Calculations on N on O's site in amorphous Ga-Zn oxide (Ga:Zn = 5:1) (charge +1, as N bonded to an O, with O bonded to Ga at 1.92 Å, Ga at 1.99 Å, and N bonded to Ga at 1.95 Å, Ga at 1.98 Å, Ga at 2.18 Å) with DFT (r2SCAN) (remark: a learned potential made the glass) yield a length of the O–N bond of 1.528 Å, an ω$_{max}$ of the defect (harmonic, host fixed) of 778 1/cm, a Bader partial charge on that oxygen of -0.94 e and a Bader partial charge on that nitrogen of -0.90 e.